{"formula": "the reaction IrF6* → IrF5* + F* on Ir(111) precovered with 7.8 Si per nm²", "case": "1.03 nm² cell", "xc": "rev-vdW-DF2", "remark": "the surface itself rearranges; further bonds break past the saddle", "Ir-F bond length in the transition state (breaking bond) [Å]": 2.41, "imaginary frequency of the transition state (magnitude, rigid slab) [1/cm]": 61, "net Bader charge of the adsorbate at the transition state [e]": -2.50, "zero-point energy contribution to the forward activation barrier [eV]": -0.01}